DFT results

Q: What does PBE give for rhombohedral NaSr3BiO6 in R-3c, no. 167 (+2.4% uniaxial deformation along [1-100], cell otherwise fixed)?
A: The mean nearest-neighbour distance is 2.278 Å, the shortest Na nearest-neighbour distance is 2.471 Å and the maximum first-shell bond length around sodium is 2.512 Å.

Q: What does PBEsol give for tetragonal TiO2 in I41/amd, no. 141 (lattice parameters set to HfO2 values)?
A: The mean nearest-neighbour distance is 2.067 Å and the Ti-site bond length averaged over the 6 nearest neighbours is 2.073 Å.

Q: What does PBEsol give for orthorhombic InBr in Cmcm, no. 63 (lattice parameters set to InI values)?
A: The mean nearest-neighbour distance is 2.967 Å and the Br-site bond length averaged over the 5 nearest neighbours is 3.283 Å.

Task: estimate the PBEsol result for orthorhombic ordered HgSe0.125S0.5Te0.375 in Cmm2, no. 35 (lattice parameters set to In8SeS4Te3 values).
Answer: mean nearest-neighbour distance 2.731 Å and mean first-shell distance at the Hg site 3.407 Å

Q: What does PBEsol give for pyrochlore Y2Mn2O7 (under biaxial strain of +1.5% in the (001) plane, other dimensions fixed)?
A: The mean nearest-neighbour distance is 1.986 Å, the shortest Y nearest-neighbour distance is 2.155 Å and the maximum first-shell bond length around yttrium is 2.155 Å.

Q: What does PBE give for a sheet of BiSb3Te6 (+3% biaxial strain in its plane)?
A: The mean nearest-neighbour distance is 3.058 Å, the height difference Δz between the highest and lowest atoms is 7.244 Å, the shortest Bi nearest-neighbour distance is 3.122 Å and the maximum first-shell bond length around bismuth is 3.255 Å.

Q: What does PBEsol give for tetragonal MnFePtCo in P4mm, no. 99 (-4.5% uniaxial deformation along [001], cell otherwise fixed)?
A: The mean nearest-neighbour distance is 2.451 Å, the shortest Pt nearest-neighbour distance is 2.599 Å and the maximum first-shell bond length around platinum is 3.046 Å.

Task: estimate the r2SCAN result for CsCl-type ThBi (lattice parameters set to ThSb values).
Answer: mean nearest-neighbour distance 3.347 Å and Bi-site bond length averaged over the 8 nearest neighbours 3.347 Å

Task: estimate the PBEsol result for orthorhombic Hf3Ni2Si3 in Cmcm, no. 63 (under biaxial strain of -3% in the (001) plane, other dimensions fixed).
Answer: mean nearest-neighbour distance 2.388 Å, shortest Ni nearest-neighbour distance 2.204 Å and maximum first-shell bond length around nickel 2.327 Å

Task: estimate the PBE result for trigonal ordered Mg0.125Cd0.375Zn0.5O in P3m1, no. 156 (+1% uniaxial deformation along [0001], cell otherwise fixed).
Answer: mean nearest-neighbour distance 2.037 Å, shortest Cd nearest-neighbour distance 2.188 Å and maximum first-shell bond length around cadmium 2.250 Å

Task: estimate the PBEsol result for B20 CoSi in P213, no. 198 (under biaxial strain of +3.6% in the (001) plane, other dimensions fixed).
Answer: mean nearest-neighbour distance 2.319 Å, shortest Co nearest-neighbour distance 2.319 Å and maximum first-shell bond length around cobalt 2.774 Å

Q: What does PBE give for orthorhombic ordered GaSb0.5As1.5 in Imm2, no. 44 (lattice parameters set to Ga2AlAs3 values)?
A: The mean nearest-neighbour distance is 2.432 Å and the Sb-site bond length averaged over the 4 nearest neighbours is 2.730 Å.

Task: estimate the PBE result for rhombohedral LiBS2 in R3m, no. 160 (lattice parameters set to LiBSe2 values).
Answer: mean nearest-neighbour distance 2.035 Å and mean first-shell distance at the S site 2.132 Å

Q: What does PBE give for HfTaNbN3 in Cm (+3.38% shear strain between [001] and [010])?
A: The mean nearest-neighbour distance is 2.195 Å, the shortest Hf nearest-neighbour distance is 2.201 Å and the maximum first-shell bond length around hafnium is 2.279 Å.

Q: What does LDA give for orthorhombic FeNiB2 in Amm2, no. 38 (+2.4% uniaxial deformation along [010], cell otherwise fixed)?
A: The mean nearest-neighbour distance is 1.942 Å, the shortest B nearest-neighbour distance is 1.822 Å and the maximum first-shell bond length around boron is 2.133 Å.

Task: estimate the PBEsol result for Ta3Ru2 in P4/mmm (+1% biaxial strain in the (100) plane, other dimensions held).
Answer: mean nearest-neighbour distance 2.754 Å, shortest Ru nearest-neighbour distance 2.729 Å and maximum first-shell bond length around ruthenium 3.308 Å

Q: What does PBEsol give for LaLuO3 in Pnma (+1.6% biaxial strain in the (010) plane, other dimensions held)?
A: The mean nearest-neighbour distance is 2.252 Å, the shortest La nearest-neighbour distance is 2.372 Å and the maximum first-shell bond length around lanthanum is 3.028 Å.

Task: estimate the PBEsol result for a sheet of In2GaSb3S9.
Answer: mean nearest-neighbour distance 2.568 Å, height difference Δz between the highest and lowest atoms 6.114 Å, lattice parameter a 6.572 Å and mean first-shell distance at the S site 2.679 Å

Task: estimate the PBEsol result for rhombohedral Ta2NbWC4 in R3m, no. 160 (applied [1-100]–[11-20] shear of +4.5%).
Answer: mean nearest-neighbour distance 2.173 Å, shortest C nearest-neighbour distance 2.151 Å and maximum first-shell bond length around carbon 2.264 Å

Task: estimate the PBEsol result for Cu2SeTe in P-6m2 (+1.6% uniaxial strain along [0001], other dimensions held).
Answer: mean nearest-neighbour distance 2.607 Å, shortest Te nearest-neighbour distance 2.689 Å and maximum first-shell bond length around tellurium 2.689 Å

Task: estimate the PBEsol result for tetragonal Sr2SnTiO6 in P4/mmm, no. 123 (lattice parameters set to Ba2SnTiO6 values).
Answer: mean nearest-neighbour distance 2.158 Å and Sr-site bond length averaged over the 12 nearest neighbours 2.868 Å

Q: What does r2SCAN give for Ga2AlAs3 in Imm2 (+1.5% biaxial strain in the (001) plane, other dimensions held)?
A: The mean nearest-neighbour distance is 2.478 Å, the shortest Al nearest-neighbour distance is 2.477 Å and the maximum first-shell bond length around aluminum is 2.481 Å.

Task: estimate the PBEsol result for a sheet of NiTa2S4.
Answer: mean nearest-neighbour distance 2.411 Å, height difference Δz between the highest and lowest atoms 8.882 Å, lattice parameter a 3.318 Å and Ni-site bond length averaged over the 6 nearest neighbours 2.339 Å

Q: What does PBEsol give for 2H-Ag (under biaxial strain of +2.4% in the (10-10) plane, other dimensions fixed)?
A: The mean nearest-neighbour distance is 2.888 Å, the shortest Ag nearest-neighbour distance is 2.888 Å and the maximum first-shell bond length around silver is 2.939 Å.